Calculated properties

Formula, Case, Theory, Remark, Result
adsorbed CH3 on the ruthenium (0001) surface already bearing 1.9 methylcyclopentadienyl groups per square nanometer, cell cross-section 1.59 nm^2, optB88-vdW//rev-vdW-DF2, the same calculation in rev-vdW-DF2 missed its lab check on clean surfaces, adsorption energy (negative if bound) -2.20 eV
CO on Mo(321) in the presence of 9.0 nm⁻² of preadsorbed CO, cell cross-section 1.11 nm^2, optB88-vdW//rev-vdW-DF2, the same calculation in rev-vdW-DF2 missed its lab check on clean surfaces; the surface itself rearranges; the layer rearranges into a lower form than its reference; the search may have missed a lower arrangement of the layer, adsorption energy (negative if bound) -1.26 eV; change in adsorption energy from the clean surface (positive if weaker) 0.86 eV
"PH3 adsorption on GaN(10-10) bearing Ga–OH and N–H terminations, one per top atom", "not dissociated, surface concentration 1.01E14 cm-2", rev-vdW-DF2//r²SCAN+rVV10, not checked against measurements, adsorption energy (negative if bound) -0.29 eV
"Co(CH2CHCH2)(CO)3/CoSi2(111) (Si termination, CH2CHCH2 precoverage 6.1 nm⁻²)", cell cross-section 1.49 nm^2, r²SCAN+rVV10//rev-vdW-DF2, the same calculation in rev-vdW-DF2 missed its lab check on clean surfaces; the surface itself rearranges, adsorption energy (negative if bound) -0.71 eV; change in adsorption energy from the clean surface (positive if weaker) -0.09 eV
Pt(MeCp)Me3 adsorbed on bare monoclinic HfO2(001), "coverage 0.95 per nm², intact", ωB97M-V//r²SCAN+rVV10, "not checked against measurements; partly dissociated, with a bond stretched by over 18%; the surface is metastable, as it has a lower form; a bond of the surface opens", adsorption energy (negative if bound) -2.64 eV
BHCl2 adsorbed on Rh(100), -, r²SCAN+rVV10//rev-vdW-DF2, the same calculation in rev-vdW-DF2 missed its lab check, "adsorption energy (negative if bound) -2.33 eV; formation energy (against HCl(g), BH3(g) and H2(g)) -4.10 eV"
acetylacetone (enol) adsorbed on bare amorphous Al2O3, "not dissociated, surface concentration 0.90E14 cm-2", ωB97M-V//r²SCAN+rVV10, "not checked against measurements; one small patch, and a learned potential made the glass; at best metastable, as a reacted form is lower in r2SCAN+rVV10", adsorption energy (negative if bound) -2.34 eV
W(CO)6 on bare θ-phase TaN(0001) terminating in Ta, "not dissociated, surface concentration 1.12E14 cm-2", r²SCAN+rVV10, "this method missed its lab check; the surface is metastable, as it has a lower form", adsorption energy (negative if bound) -8.61 eV